DFT results

r2SCAN gives Zn_Al in Al1 Ba3 O5 (I4/mcm) (1-in-8 replacement) an electronic density of states near the Fermi level (within about 0.4 eV) of 0.844 states/eV per atom. PBEsol predicts that Mn_Rh (site 1 of 2) in Co13 Rh3 (P-6m2) (1-in-9 replacement) has an electronic density of states near the Fermi level (within about 0.4 eV) of 1.210 states/eV per atom, a spin polarization ratio near the Fermi energy of -29.35 %, a net μ_spin per cell of 71.74 Bohr magnetons and a max. atomic spin moment m_s of 2.733 Bohr magnetons.